Simulation summary

HSE06 run on Ni3P (Cmcm), (001) surface, 6.6 Å film finished: work function = 3.95 eV